{"compound": "rhombohedral ordered MgSn0.5Si0.5O3", "space_group": "R3", "method": "PBEsol+D3(BJ)", "directionally averaged hole effective mass (harmonic mean) [mₑ]": 2.037, "Hill-averaged shear modulus GH [GPa]": 101.3, "Hill-averaged Young's modulus [GPa]": 254.6, "elastic constant C11 [GPa]": 363.5, "elastic constant C12 [GPa]": 141.8}
{"compound": "monoclinic Ti3SiO8", "space_group": "C2/m", "system": "in the Sn3SiO8 lattice", "method": "GGA-PBEsol", "directionally averaged hole effective mass (harmonic mean) [mₑ]": 2.154}
{"compound": "monoclinic Li2AgF3", "space_group": "C2/m", "method": "GGA-PBE", "remark": "doubtful", "directionally averaged hole effective mass (harmonic mean) [mₑ]": 5.715}
{"compound": "monoclinic ordered Sc0.5In0.25Al0.25N", "space_group": "Cm", "system": "pressure: 10 GPa", "method": "RPBE", "directionally averaged hole effective mass (harmonic mean) [mₑ]": 0.539}
{"compound": "TaNb3N4", "space_group": "C2", "system": "+1.5% shear strain between [100] and [001]", "method": "GGA-PBEsol", "remark": "doubtful: the k-points may have missed a band edge, or a crossing of bands", "directionally averaged hole effective mass (harmonic mean) [mₑ]": 0.816}
{"compound": "tetragonal KYAlTaO6", "space_group": "P4mm", "method": "GGA-PBE", "remark": "doubtful", "directionally averaged hole effective mass (harmonic mean) [mₑ]": 1.892}
{"compound": "Pb3ZrTi2O9", "space_group": "Pmm2", "system": "+1% biaxial strain in the (010) plane", "method": "vdW-DF-C09", "directionally averaged hole effective mass (harmonic mean) [mₑ]": 0.484, "E_strained − E_unstrained [meV per atom]": 1.675, "mean in-plane stress σ∥ (positive = tensile) [GPa]": 2.035}
{"compound": "tetragonal ordered GeS0.5Se0.5", "space_group": "P4/nmm", "method": "r2SCAN+rVV10", "directionally averaged hole effective mass (harmonic mean) [mₑ]": 0.102}
{"compound": "orthorhombic Al2ZrO5", "space_group": "Cmcm", "system": "(001) biaxial strain, ε = +3%", "method": "r²SCAN", "directionally averaged hole effective mass (harmonic mean) [mₑ]": 1.134, "E_strained − E_unstrained [meV per atom]": 18.89, "mean in-plane stress σ∥ (positive = tensile) [GPa]": 8.838}
{"compound": "triclinic Ga3Al3AsP5", "space_group": "P1", "system": "pressure: 0.5 GPa", "method": "DFT-LDA", "directionally averaged hole effective mass (harmonic mean) [mₑ]": 0.247}
{"compound": "MgZnO2", "space_group": "P3m1", "system": "+3% biaxial strain in the (0001) plane, other dimensions held", "method": "DFT-LDA", "remark": "doubtful", "directionally averaged hole effective mass (harmonic mean) [mₑ]": 0.705}
{"compound": "hexagonal Cd2InGaO5", "space_group": "P6_3/mmc", "method": "GGA-PBE", "remark": "doubtful: the gap is so narrow that the bands may be inverted", "directionally averaged hole effective mass (harmonic mean) [mₑ]": 6.728}
{"compound": "trigonal InGaAlP3", "space_group": "P3m1", "system": "(11-20) biaxial strain, ε = +0.75%", "method": "PBE+D3(BJ)", "directionally averaged hole effective mass (harmonic mean) [mₑ]": 0.274}
{"compound": "Li8HfO6", "space_group": "R-3", "method": "GLLB-SC", "directionally averaged hole effective mass (harmonic mean) [mₑ]": 1.694}
{"compound": "cubic Al4P3N", "space_group": "P-43m", "method": "GGA-PBEsol", "directionally averaged hole effective mass (harmonic mean) [mₑ]": 0.397, "Hill-averaged shear modulus GH [GPa]": 54.70, "Hill-averaged Young's modulus [GPa]": 139.7, "elastic constant C11 [GPa]": 154.4, "elastic constant C12 [GPa]": 79.03}
{"compound": "monoclinic ordered PbS0.25Se0.625Te0.125", "space_group": "Pm", "method": "rev-vdW-DF2", "remark": "doubtful: the gap is so narrow that the bands may be inverted", "directionally averaged hole effective mass (harmonic mean) [mₑ]": 0.128}
{"compound": "tetragonal PbZrO3", "space_group": "P4mm", "method": "rev-vdW-DF2", "directionally averaged hole effective mass (harmonic mean) [mₑ]": 0.592}
{"compound": "orthorhombic CuBiO2", "space_group": "Immm", "method": "r²SCAN", "directionally averaged hole effective mass (harmonic mean) [mₑ]": 1.381}
{"compound": "tetragonal ordered Rb0.5K0.5Br0.5I0.5", "space_group": "P4/mmm", "system": "(001) biaxial strain, ε = +1.2%", "method": "GGA-PBE", "directionally averaged hole effective mass (harmonic mean) [mₑ]": 1.336, "E_strained − E_unstrained [meV per atom]": 1.044, "mean in-plane stress σ∥ (positive = tensile) [GPa]": 0.317}
{"compound": "orthorhombic Ge5Si", "space_group": "Imm2", "system": "+1.5% (001) biaxial strain, out-of-plane dimension fixed", "method": "mBJ", "directionally averaged hole effective mass (harmonic mean) [mₑ]": 0.122}
{"compound": "MgCdZnO3", "space_group": "P3m1", "system": "+0.75% uniaxial strain along [1-100]", "method": "WC", "remark": "doubtful", "directionally averaged hole effective mass (harmonic mean) [mₑ]": 1.095}
{"compound": "pyrochlore La2Hf2O7", "space_group": "Fd-3m", "method": "GGA-PBEsol", "directionally averaged hole effective mass (harmonic mean) [mₑ]": 0.735}
{"compound": "tetragonal Ca4NSbBr2", "space_group": "I-4m2", "method": "optB86b-vdW", "remark": "doubtful", "directionally averaged hole effective mass (harmonic mean) [mₑ]": 0.895}
{"compound": "monoclinic In4Te5O", "space_group": "Cm", "method": "GGA-PBEsol", "remark": "doubtful", "directionally averaged hole effective mass (harmonic mean) [mₑ]": 0.600}
{"compound": "tetragonal ordered Hf0.5Zr0.5O2", "space_group": "I4_1/a", "system": "+1.5% strain along [001], no Poisson relaxation", "method": "GGA-PBE", "remark": "doubtful", "directionally averaged hole effective mass (harmonic mean) [mₑ]": 1.327}
{"compound": "InYN2", "space_group": "R3m", "method": "GGA-PBEsol", "remark": "doubtful", "directionally averaged hole effective mass (harmonic mean) [mₑ]": 1.570}
{"compound": "ferroelectric LiNbO3", "space_group": "R3c", "system": "+2.4% uniaxial strain along [0001]", "method": "GGA-PBE", "directionally averaged hole effective mass (harmonic mean) [mₑ]": 2.056, "E_strained − E_unstrained [meV per atom]": 3.331, "applied uniaxial stress (σ > 0 for tension) [GPa]": 4.372}
{"compound": "tetragonal ordered PbHf0.5Ti0.5O3", "space_group": "P4mm", "method": "GGA-PBE", "directionally averaged hole effective mass (harmonic mean) [mₑ]": 0.514}
{"compound": "orthorhombic ordered Ba0.5Sr0.5HfO3", "space_group": "Pmm2", "method": "GGA-PBE", "remark": "doubtful", "directionally averaged hole effective mass (harmonic mean) [mₑ]": 1.268}
{"compound": "Na2ZnSe2", "space_group": "Ibam", "system": "on the lattice of Na2ZnS2", "method": "DFT-LDA", "directionally averaged hole effective mass (harmonic mean) [mₑ]": 0.424}
{"compound": "CaPbHfTiO6", "space_group": "Pm", "system": "at 3 GPa", "method": "GGA-PBEsol", "remark": "doubtful: the cells may differ in a second way, such as a distortion that only some of them made, so their differences needn't come from the stated change", "directionally averaged hole effective mass (harmonic mean) [mₑ]": 0.965}
{"compound": "SnZnSe2", "system": "free-standing 2D crystal", "method": "GLLB-SC", "remark": "doubtful", "directionally averaged hole effective mass (harmonic mean) [mₑ]": 0.271}